Calculations on ordered TlSe0.5S0.5 (Ima2) with optB86b-vdW (remark: doubtful: it includes the strain energy of another functional's geometry) yield an energy of mixing ΔE_mix (reference states: TlSe and TlS, both in space group I4/mcm) of 4.527 meV/atom.